r2SCAN+rVV10 run on RbAgRuCl6 (space group C2) finished: 4p-projected electron count per Rb site in the occupied bands = 6.0, Rb 4p-band center vs. VBM (occupied states) = -9.90 eV, 4d-projected electron count per Ag site in the occupied bands = 9.9, Ag 4d-band center vs. VBM (occupied states) = -2.16 eV, 4d-projected electron count per Ru site in the occupied bands = 6.3, Ru 4d-band center vs. VBM (occupied states) = -3.41 eV
r²SCAN run on Au₆Cu₆Y (space group Immm) finished: DOS at the Fermi level (SOC included) = 0.33 per eV per atom
r²SCAN run on Al₂Fe₃B₂ (space group P2/m) finished: G = 128 GPa, Young's modulus E = 309 GPa, Poisson's ratio ν = 0.21, density ρ = 5.84 g/cm^3, inverse volume compressibility = 176 GPa, universal anisotropy index (5G_V/G_R + K_V/K_R − 6) = 0.14
r²SCAN run on Mn₄MoHf (space group F4̄3m) finished: C_abs/V of a small sphere in water (400–700 nm) = 11 μm²/μm³, C_abs/V of a small sphere in water (700–1350 nm) = 3.8 μm²/μm³